First-principles data

tetragonal strontium lead niobium oxide Sr₂PbNbO₆ (space group No. 123)
functional: PBEsol
remark: doubtful: it includes the strain energy of another functional's geometry
formation enthalpy: -2.37 eV per atom

tetragonal lanthanum zinc tin carbide La₆ZnSnC₂ (space group No. 123)
functional: PBEsol
formation enthalpy: -0.26 eV per atom

orthorhombic NbSb₂O₆ (space group No. 61)
functional: SevenNet-l3i5 (machine-learned potential)
formation enthalpy: -1.71 eV per atom

monoclinic iridium palladium nickel silicide IrPd₂NiSi₄ (space group No. 6)
functional: PBEsol
formation enthalpy: -0.64 eV per atom

cuprous chloride, nanosheet
functional: PBE
formation enthalpy: -0.39 eV per atom

baddeleyite-type TiO2 (space group P21/c)
functional: PBEsol
formation enthalpy: -3.14 eV per atom
measured: TiO2 (phase not stated): formation enthalpy = -944.7 kJ/mol, or -3.264 eV/atom (298 K)

monoclinic zirconium platinum nickel silicide ZrPtNi₂Si₄ (space group No. 6)
functional: WC
remark: doubtful: it includes the strain energy of another functional's geometry
formation enthalpy: -0.57 eV per atom

Se3O4 (space group Pmmm)
functional: r2SCAN
remark: doubtful: it includes the strain energy of another functional's geometry
formation enthalpy: -0.12 eV per atom

trigonal PdPt₂ intermetallic (space group No. 164)
functional: revPBE
formation enthalpy: -0.02 eV per atom

orthorhombic Pb₂SbNbO₆ (space group No. 38)
functional: PBEsol
formation enthalpy: -1.73 eV per atom

rhombohedral TaW intermetallic (space group No. 166)
functional: PBEsol
remark: doubtful: it includes the strain energy of another functional's geometry
formation enthalpy: -0.05 eV per atom

CoPtNi2 (space group R-3m)
functional: vdW-DF
formation enthalpy: 0.00 eV per atom

rhombohedral PbSn₄STe₄ (space group No. 160)
functional: PBE+SOC
remark: doubtful: it includes the strain energy of another functional's geometry
formation enthalpy: -0.35 eV per atom

cubic SrClI (space group No. 216)
functional: PBEsol
formation enthalpy: -2.13 eV per atom

AgSbSeTe (space group P3m1)
functional: PBE
formation enthalpy: -0.10 eV per atom

ZrTi2VSi4 (space group Pmm2)
functional: PET-OMAD-S (machine-learned potential)
formation enthalpy: -0.53 eV per atom

rhombohedral magnesium zinc oxide Mg₂Zn₃O₅ (space group No. 160)
functional: LDA
formation enthalpy: -2.21 eV per atom

monoclinic RePtSe₂Te₂ (space group No. 6)
functional: vdW-DF-cx
formation enthalpy: 0.01 eV per atom

cubic rubidium molybdenum mercury fluoride Rb₂MoHgF₆ (space group No. 225)
functional: vdW-DF-cx
remark: doubtful: it includes the strain energy of another functional's geometry
formation enthalpy: -2.41 eV per atom

VSSe, nanosheet
functional: WC
remark: doubtful: it includes the strain energy of another functional's geometry
formation enthalpy: -0.85 eV per atom

tetragonal sodium lithium chloride NaLiCl₂ (space group No. 123)
functional: WC
formation enthalpy: -1.82 eV per atom

SrPbBr4 (space group P4/nmm)
functional: LAK
remark: doubtful: it includes the strain energy of another functional's geometry
formation enthalpy: -1.74 eV per atom

hexagonal tungsten molybdenum nitride W₂Mo₃N₅ (space group No. 187)
functional: PET-MAD-S 1.6 (machine-learned potential)
formation enthalpy: -0.35 eV per atom

tetragonal NbTaSrLi₂O₇ (space group No. 129)
functional: MACE-MPA-0 (machine-learned potential)
formation enthalpy: -2.86 eV per atom